Simulation summary

amorphous InGaZnO4, O atom (bonded to 1 In, 1 Ga and 1 Zn; to 1 In, 1 Ga and 2 Zn without the defect; 1.74 Å from the defect) at an O vacancy (charge +2; the missing O was bonded to 2 Ga and 1 Zn; nearest metals Zn at 1.8 Å, Ga at 2.2 Å, Ga at 2.3 Å, Zn at 2.9 Å and Zn at 3.4 Å) / LAK on r2SCAN geometries (remark: such values missed their lab check; a learned potential made the glass) / electric quadrupole coupling constant C_Q of the O-17 nucleus 4.37 MHz